Q: What does SevenNet-l3i5 (machine-learned potential) give for OsRh3B8 (space group Amm2, No. 38) (under biaxial strain of -0.8% in the (001) plane)?
A: The average volume per atom is 9.2 Å³ per atom.

Task: estimate the DFT (r2SCAN) result for actinium triiodide (space group P63/m, No. 176).
Answer: average volume per atom 43.2 Å³ per atom